DFT results

Compound	Symmetry	System	Method	Remark	Result
amorphous In-Ga-Zn oxide (In:Ga:Zn = 1:1:4)	-	Zn atom (bonded to 5 O at 2.00 to 2.41 Å), defect-free, quenched sample 3	HSE06 on r2SCAN geometries	such values missed their lab check; a learned potential made the glass	quadrupole coupling C_Q of ⁶⁷Zn 18.2 MHz
amorphous HfO2 bearing 6.7 OH groups per square nanometer	-	C atom (bonded to H, C and N; 1.1 Å below the adsorbate-free surface's top heavy atom) of intact adsorbed imidazole, surface concentration Γ = 0.84 nm⁻²	r2SCAN ΔSCF on r2SCAN+rVV10 geometries	its lab check passed, but had no case like this; one small patch, and a learned potential made the glass	core-level C 1s binding energy (from the vacuum level of the adsorbate-free surface, calibrated to one measured line) 290.15 eV
InGaZnO4 in the amorphous state	-	O atom (of a hydroxyl; neighbours Zn at 1.96 Å (which has 4 O), Ga at 2.08 Å (5 O), Zn at 2.31 Å (5 O); H at 0.970 Å; 0.97 Å from the defect) at interstitial H (charge -1; as a hydroxyl; nearest metals Zn at 2.4 Å, Ga at 2.4 Å, Zn at 2.7 Å, In at 3.1 Å and In at 3.3 Å)	HSE06 on r2SCAN geometries	such values missed their lab check; a learned potential made the glass; metals trap two of the electrons, and in HSE06 such forms are almost never as stable as charge +1; includes a lasting rearrangement of the glass	quadrupole coupling C_Q of ¹⁷O -6.71 MHz; field-gradient asymmetry η 0.29
WF6 on F-functionalized α-cristobalite SiO2(101) (4.9 F per nm²)	-	not dissociated, surface concentration 0.61E14 cm-2	RPBE-D3//r2SCAN+rVV10	not checked against measurements	adsorption energy (negative if bound) -0.27 eV
Si	-	Cd interstitial defect (Cd(i)), charge +2, atom: Si with 4 Si at 2.33 to 2.47 Å and 1 Cd at 2.54 Å, 2.5 Å from the defect	r2SCAN ΔSCF	such values missed their lab check; one k-point can split like atoms by about 0.3 eV; the frozen core may make Si's shifts 10 to 20% too large	core-level Si 2p binding-energy shift (relative to the perfect crystal) 1.01 eV; initial-state part of the Si 2p shift (relative to the perfect crystal) 1.13 eV; final-state (screening) part of the Si 2p shift (relative to the perfect crystal) -0.12 eV
slab model of the orthorhombic Pbcn ZrO2 (100) surface (free-standing, 6 cation layers)	-	indexed with a = 5.0 Å, b = 5.6 Å, c = 5.2 Å, coverage of 2 H2O per 29 Å² on each surface	PBEsol on r2SCAN+rVV10 geometries	not checked against measurements; the Pbcn crystal isn't quite a minimum	energy relative to the bulk monoclinic (P21/c) phase and free H2O at 0 K 110.7 meV per cation
pristine Ru(0001)	-	reaction [C4H11O3P]* + Ru(tmm)(CO)3 → [C4H11O3P]Ru(tmm)(CO)2* + CO (Ru(tmm)(CO)3 = tricarbonyl(trimethylenemethane)ruthenium) at a full inhibitor layer of butylphosphonic acid (bound by BuPO3H2 → PC4H10O3* + ½ H2; 5.7 per nm²), 1.57 nm² periodic slab, gas held at 10 Pa	transition-state theory on r2SCAN+rVV10	not checked against measurements; from a constrained structure, not a true saddle; the final products' energy is unknown; the reference layer relaxed to a lower form; with estimated vibrations	log10 of the net rate per site in s⁻¹, ignoring competing reactions (150 °C) -74.4; log10 of the net rate per site in s⁻¹, ignoring competing reactions (250 °C) -60.4; log10 of the net rate per site in s⁻¹, ignoring competing reactions (350 °C) -50.9
wurtzite AlN with Mg on 8.33% of the cation sites and O on 8.33% of the anion sites	-	fully relaxed, one Al44Mg4N44O4 SQS, uniform switching through the layered hexagonal (P6_3/mmc) structure	HSE06 on r2SCAN+rVV10 geometries	not checked against measurements	switching barrier 184.6 meV per formula unit
amorphous InGaZnO_x (In/Ga/Zn molar ratio 3/1/1)	-	O atom (bonded to 3 In and 1 Ga at 2.13 to 2.17 Å), defect-free quenched configuration #1	r2SCAN with semicore states	such values missed their lab check; a learned potential made the glass	quadrupole coupling C_Q of ¹⁷O 1.90 MHz
cubic RuAl	Pm-3m, no. 221	Al self-interstitial (Al(i)), displacing one Ru atom from its lattice site	r2SCAN	may depend on the cell's size	relaxation volume (216-site supercell) 26.4 Å³; distance from the defect atom to the nearest Ru atom 2.23 Å; Bader charge of the Al defect atom 1.64 e
Y-doped wurtzite AlN (16.7% of cations replaced), dopants in full columns along [0001]	-	fully relaxed Al40Y8N48 supercell, single-domain	LDA	not checked against measurements	elastic constant C11 316 GPa; elastic constant C12 150 GPa; elastic constant C13 117 GPa; elastic constant C33 309 GPa; elastic constant C44 96 GPa
Ge(110) covered with hydrogen except at the reacting site	-	band of the antisymmetric Si-Cl stretch of Cl bonded to Si (one mode per cell) at the reacting site after the step SiH2Cl2(g) → SiHCl2* + H* (at two bonded surface atoms (bare Ge and bare Ge)), 1.4 nm² per periodic cell	PBEsol	the product may have lower forms	harmonic wavenumber 546 cm-1
amorphous Al2O3 surface bearing 7.2 OH groups per nm²	-	reaction O-H* + Mo(NtBu)2(NMe2)2 → O-Mo(NtBu)2(NMe2)* + HNMe2 (Mo(NtBu)2(NMe2)2 = bis(tert-butylimido)bis(dimethylamido)molybdenum) at a full inhibitor layer of (dimethylamino)trimethylsilane (bound by SiMe3(NMe2) + H* → SiC3H9* + C2H7N; 2.7 per nm²), less one molecule per cell,, in-plane cell area 1.11 nm²	rev-vdW-DF2//r2SCAN+rVV10	not checked against measurements; crowded by its periodic images; from a constrained structure, not a true saddle; one patch of a glass that a learned potential made; the slab has a lower form; the true top may be higher	activation barrier (from the adsorbed state) 1.03 eV
gas-phase reaction GaMe3(OMe2) → GaMe3 + Me2O	-	-	a collision-limit estimate on r2SCAN-D4//PBE0-D3(BJ)	not checked against measurements	log10 of an upper bound on the high-pressure rate constant in s⁻¹ (200 °C) 12.1; log10 of an upper bound on the high-pressure rate constant in s⁻¹ (300 °C) 13.0
polar Pca2_1 ZrO2(001) slab between the (111) faces of two rhodium electrodes shorted together	-	single-domain slab with 8 cation planes, fcc rhodium strained to fit it, atomically abrupt interfaces, polarization measured from the cubic fluorite structure	LDA on r2SCAN+rVV10 geometries	the same calculation in r2SCAN+rVV10 missed its lab check; includes any change in the interface's bonding	change in the electron barrier on polarization switching (pointing away from the electrode minus toward it) -0.34 eV
clean AlN(10-10) surface	-	C atom (bonded to 3 H and Ga, and to Al of the surface) of intact adsorbed GaMe3, surface concentration Γ = 1.08 nm⁻²	HSE06 ΔSCF on r2SCAN+rVV10 geometries	its lab check passed, but had no case like this; partly dissociated, with a bond stretched by over 18%; at best metastable, as a reacted form is lower	core-level C 1s binding energy (from the vacuum level of the adsorbate-free surface, calibrated to one measured line) 288.62 eV
amorphous In-Zn oxide (In:Zn = 1:2)	-	O atom (bonded to 1 In and 3 Zn; 3.32 Å from the defect) at interstitial H (charge -1; as a hydroxyl; nearest metals In at 2.6 Å, Zn at 2.7 Å, In at 2.8 Å, Zn at 2.8 Å and Zn at 2.9 Å)	LAK on r2SCAN geometries	such values missed their lab check; a learned potential made the glass; metals trap two of the electrons, and in HSE06 such forms are almost never as stable as charge +1; includes a lasting rearrangement of the glass	quadrupole coupling C_Q of ¹⁷O -3.51 MHz
antipolar orthorhombic (Pbca) ZrO2 with Y on 6.25% of the cation sites and compensating vacancies on 1.56% of the O sites	-	clamped to the polar phase's (001) plane at +3% biaxial strain, in its own lowest orientation, one quasi-random Zr30Y2O63 cell	HSE06 on r2SCAN+rVV10 geometries	not checked against measurements	highest filled level relative to the polar Pca21 film's (aligned at the anions) -0.02 eV; lowest empty level relative to the polar Pca21 film's (aligned at the anions) 0.09 eV
Nb on Hf's site beside a vacancy of S in free-standing monolayer 1T-HfS2	-	-	HSE06	such sites, shapes and spins missed their lab check	net spin moment (charge +2) 1 μB; distance from the Nb atom to its nearest neighbour, S (charge +2) 2.25 Å; Bader charge of the Nb atom (charge +2) 1.84 e; net spin moment (charge +1) 2 μB; distance from the Nb atom to its nearest neighbour, S (charge +1) 2.34 Å; Bader charge of the Nb atom (charge +1) 1.68 e
bare Cu(111)	-	reaction CF3COOH → O2CCF3* + H*, 0.88 nm² cell	r2SCAN+rVV10	not checked against measurements	reaction energy (from the separated reactants to the adsorbed products) -1.28 eV
β-ZrF4(100) surface	-	reaction Zr* + 4 F* + 2 CO(g) → Zr vacancy + ZrF4(CO)2(g) at a top Zr atom (originally bonded to 6 F), 1.54 nm² slab cell	HSE06-D3(BJ)//r2SCAN+rVV10	not checked against measurements	overall reaction energy per atom removed 2.57 eV
In3 cluster on Al(111)	-	lowest-energy flat-lying configuration	r2SCAN+rVV10	-	shortest In-In distance within the cluster 3.14 Å; shortest distance to a surface Al atom 2.84 Å; net Hirshfeld spin moment on the cluster 0.0 μB; adhesion energy against the free cluster frozen in this shape (positive if bound) 4.73 eV
first transition state in the aqueous cleavage of the Si-C bond of Si(OH)3-CH2SiH3 (a cluster model of SiC or SiCO) by HF2⁻	-	3 further explicit waters, etchant at 1 mol/L, associative path; at this point: Si-F forms	B3LYP-D4/C-PCM	-	Si-C distance (bond to the leaving group) 1.858 Å; magnitude of the imaginary frequency 143 cm-1; Si-F distance (forming bond) 2.232 Å; angle between the forming bond and the bond to the leaving group 83 degrees
lone gold atom on a free-standing one-layer 1H-WS2 membrane with one vacant S column (two S atoms missing)	-	-	r2SCAN+rVV10	not checked against measurements	barrier to pass through the sheet from where it lands 4.01 eV
second transition state for cleavage of the Si-N bond in the silicon nitride cluster model Si(NHSiH3)2(OH)-NHSiH3 by aqueous H2F3⁻	-	3 further explicit waters, etchant at 1 mol/L, associative path; at this point: Si-N breaks	ωB97M-V/SMD//B3LYP-D4	-	Si-N Wiberg bond order (bond to the leaving group) 0.20; intrinsic atomic orbital charge on the central Si 1.83 e; intrinsic atomic orbital charge on the leaving N -0.97 e
cubic Mo	Im-3m, no. 229	V substituting for Mo at the unstable stacking fault for 1/2[11-1] slip on (112)	r2SCAN	not checked against measurements	segregation energy (on the site nearest the fault plane, negative if bound) 0.117 eV; segregation energy (on the lowest site near the fault, negative if bound) 0.070 eV
orthorhombic NiSi	Pnma, no. 62	free-standing [010] nanowire (d = 0.6 nm), wire stoichiometry Ni4Si4, 8 atoms in the 1D unit cell	r2SCAN	-	share of the bulk's bonds lost in the ideal cut (bonds of up to 2.72 Å) 39 %; share of undercoordinated atoms in the ideal cut 88 %
ZnO	-	complex of a H interstitial defect and a Cu-on-Zn substitution (H(i)–Cu(Zn)), charge 0, Cs symmetry, local vibrational mode: the highest of 4, mainly a stretch of O-H	r2SCAN	-	share of the mode's kinetic energy (on the defect's H) 0.94; share of the mode's kinetic energy (on an O 0.99 Å from the defect's H) 0.06; angle of the motion from the c axis (for the defect's H) 66 degrees
c-CCCH2CCCHCHCH on IrAl(110) with mixed Al/Ir termination	-	-	rev-vdW-DF2	-	shortest bond from adsorbate C to surface Ir 2.09 Å; shortest bond from adsorbate C to surface Al 2.18 Å; longest C-C bond length within the adsorbate 1.55 Å
GaN	-	complex of the N self-interstitial and a Si-on-Ga substitution (N(i)–Si(Ga)), charge 0, atom: N with 1 N at 1.44 Å, 1 Si at 1.66 Å and 1 Ga at 1.86 Å, part of the defect	r2SCAN	-	Bader charge of N (ground state) -1.41 e; change in the Bader charge of N (from the perfect crystal) 0.20 e
zinc-blende SiGe	-	S-on-Si substitution (SSi), chemically ordered alloy, total spin moment of 0 μ_B in the +2 charge state and 1 μ_B in the +1 charge state	DD-r2SCAN	such values missed their lab check	vertical emission energy if radiative (electron capture at charge +2) 0.73 eV; vertical photoionization energy (electron release from charge +1) 0.79 eV; vertical emission energy if radiative (hole capture at charge +1) 0.31 eV; vertical photoionization energy (hole release from charge +2) 0.37 eV
gas-phase reaction Si(CH3)3(OC(CF3)(CHC(CF3)(O))) → Si(CH3)3(OC(CF3)(CHCO)) + CF3	-	-	PBE0-D3(BJ)	not checked against measurements	reaction enthalpy at 298 K 322.4 kJ/mol; reaction entropy at 298 K and 1 bar 208 J/(mol K)